When Mg2CaSb2 (space group No. 164) (+3% biaxial strain parallel to (0001)) is calculated with HSE06@PBE, the calculated smallest valence-to-conduction band gap at the same k-point is 1.365 eV.